{"formula": "orthorhombic GaSCl", "sg": "Pmn2_1", "xc": "r²SCAN+rVV10", "F_vib including zero-point energy at 50 K [meV atom⁻¹]": 39, "F_vib including zero-point energy at 100 K [meV atom⁻¹]": 35, "F_vib including zero-point energy at 200 K [meV atom⁻¹]": 17, "F_vib including zero-point energy at 298 K [meV atom⁻¹]": -10, "F_vib including zero-point energy at 600 K [meV atom⁻¹]": -136, "F_vib including zero-point energy at 1000 K [meV atom⁻¹]": -362}